GGA-PBEsol predicts that hexagonal CNTa2 (#187) has a density of states N(E) averaged over approximately E_F ± 0.2 eV of 0.497 states/eV per atom and an avg. Fermi velocity v_F of 4.038 10⁵ m/s.

GGA-PBEsol predicts that a thin (0001)-oriented layer of AlSiTa (~11 Å thick, outermost Al replaced by In) has a vacuum work function of 4.22 eV.

r2SCAN+D3(BJ)-ATM predicts that a (100) slab of orthorhombic AgAlO2 (#33) (slab thickness = 13.4 Å) has an ionization potential (IP) of 5.44 eV.

GGA-PBEsol predicts that a (10-10) slab of trigonal Br6Cs2MnSr (#164) (slab thickness = 6.7 Å) has a surface energy γ of 0.08 J m-2.